Within transition-state theory on ωB97M-V//r²SCAN+rVV10, the reaction O-H* + MoOF4 → O-MoF4(OH)* on methylated a-SiO₂ slab modeling SiOCH, bearing 2.8 Si-CH₃ groups and 1.4 OH groups per nm² (1.45 nm² surface unit cell, gas-phase pressure of 10 Pa) (remark: r2SCAN+rVV10 missed its lab check on sticking probabilities; a higher saddle may lie on the way; an unconfirmed saddle; one patch of a glass that a learned potential made; the product can fall back, so it assumes a further step that takes 1 s; the slab may have a lower form; with estimated vibrations) is found to have a log10 of the net turnover frequency in s⁻¹ at 150 °C, neglecting competing reactions of -12.7, a log10 of the net turnover frequency in s⁻¹ at 250 °C, neglecting competing reactions of -12.9, a log10 of the net turnover frequency in s⁻¹ at 350 °C, neglecting competing reactions of -13.0 and a log10 of the net turnover frequency in s⁻¹ at 450 °C, neglecting competing reactions of -13.1.
The reaction aniline → C6H6N* + H* (by C-H scission) on bare (10-10) face of ruthenium (0.92 nm² surface unit cell, gas-phase pressure of 10 Pa) was studied in transition-state theory on optB88-vdW//r²SCAN+rVV10 (remark: r2SCAN+rVV10 missed its lab check on sticking probabilities; assumes that the H is carried off; its electronic state is in doubt; r2SCAN+rVV10's magnetism here may be an artefact), where its log10 of the net turnover frequency in s⁻¹ at 150 °C, neglecting competing reactions equals 4.4, its log10 of the net turnover frequency in s⁻¹ at 250 °C, neglecting competing reactions equals 4.4, its log10 of the net turnover frequency in s⁻¹ at 350 °C, neglecting competing reactions equals 4.3 and its log10 of the net turnover frequency in s⁻¹ at 450 °C, neglecting competing reactions equals 4.3.